We ran r²SCAN on CdSeTe3Zn3 in R3m, rhombohedral and found that its mass per unit volume is 5.590 g/cm³, its avg. NN distance r_NN is 2.581 angstrom, its unit-cell edge length a is 8.638 angstrom, its c-axis length is 10.62 angstrom, its average nearest-neighbor distance around Te (CN = 4) is 2.685 angstrom and its average nearest-neighbor distance around Se (CN = 4) is 2.552 angstrom.

We ran SCAN on MoTaW12 in P-1, triclinic (remark: doubtful: it includes the strain energy of another functional's geometry) and found that its enthalpy of formation is -0.04 eV atom⁻¹.